InGaZnO4 (amorphous, quench rate = 270 K/ps), O atom (neighbours Ga at 1.90 Å (which has 5 O), Zn at 1.98 Å (4 O), Zn at 2.05 Å (4 O), In at 2.19 Å (5 O)), pristine, quenched model 1, 1 eV broadening, energies calibrated against the measured ZnO peak by LAK with a full core hole on r²SCAN geometries (remark: such values missed their lab check; a learned potential made the glass) → leading-edge position of the O K-edge XAS at σ_abs = 0.25 Mb 532.16 eV, center of gravity of the O K-edge absorption from 528 to 548 eV 538.56 eV, O K-edge XAS peak position (1st of 3 peaks) 534.5 eV, photon energy of O K-edge absorption peak 2 of 3 536.5 eV, position of the 3rd of 3 oxygen K-edge X-ray absorption peaks 539.4 eV
(101) face of low cristobalite (SiO2) bearing 4.9 F atoms per nm², etch step (*O)3SiF + HF(g) + H2O(g) → (*O)2SiF2 + *OH + H2O(g) (HF breaking the Si-O back bond, with H2O as the proton's relay), cell area 1.63 nm² by HSE06-D3(BJ)//r²SCAN+rVV10 (remark: not checked against measurements) → E(slab with both reactants co-adsorbed) − E(slab) − ΣE(isolated molecules) -0.82 eV, reaction energy from separated reactants to separated products 0.20 eV, rxn energy (sep. reactants → sep. products, best site found) -0.25 eV, reaction energy from separated reactants to adsorbed products -0.39 eV
the gas-phase dissociative ionization e⁻ + Pt(MeCp)Me2 → PtMe2⁺ + MeCp + 2 e⁻ by B2GP-PLYP-D3(BJ)//ωB97X-D3(BJ) (remark: not checked against measurements) → thermochemical threshold Eth(0 K) 10.83 eV
(3-aminopropyl)triethoxysilane adsorbed on bare β-Mo2N(001), coverage 0.69 per nm², intact by rev-vdW-DF2 (remark: the same calculation in r2SCAN+rVV10 missed its lab check; the surface is metastable, as it has a lower form) → E_ads (negative for stable adsorption) -2.67 eV